{"formula": "LiTl2Bi3Se6", "sg": "C2/m", "case": "-0.75% (010) biaxial strain", "xc": "DFT-PBE", "cell volume per atom [A^3/atom]": 28.6}